First-principles data

Pt$_{3}$NiZn (Cmcm), opposite spins on successive (001) layers by GGA-PBEsol -> DOS within ~0.2 eV of E$_{F}$ 1.011 states/eV per atom, largest local spin magnetic moment μ$_{spin}$ 0.433 μB, relative energy E$_{rel}$ (FM-initialized state taken as zero) 11.07 meV per Ni atom
Pt (R-3m) by MS2 -> DOS within ~0.2 eV of E$_{F}$ 1.741 states/eV per atom, ⟨v$_{F}$⟩ 3.726 10⁵ m/s
Hf3SSeTe4 (P3m1), at 4 GPa by DFT-LDA -> DOS within ~0.2 eV of E$_{F}$ 0.272 states/eV per atom
W$_{3}$CrB$_{4}$ (Imm2), uniaxial strain ε = +0.75% along [100] by GGA-PBEsol -> DOS within ~0.2 eV of E$_{F}$ 0.446 states/eV per atom, energy relative to the unstrained structure 0.730 meV/atom, uniaxial stress (tension positive) 3.305 GPa